Computed values

With r2SCAN+rVV10, we obtain for a gain peak (mostly the Si-O stretch of O bonded to Al and Si) in the infrared difference spectrum (after less before, reacting groups only, field normal to the surface, 20 cm-1 line width) of the step O-SiMe3* + AlMe3 → O-AlMe2* + SiMe4 (earlier: SiMe3(NMe2) binds at O-H and loses NMe2 as HNMe2) on α-cristobalite SiO2(101) with 4.9 single silanols per nm² (1.6 nm² cell) (remark: such values missed their lab check in r2SCAN+rVV10; the product may have lower forms) a harmonic wavenumber of 1105 cm-1.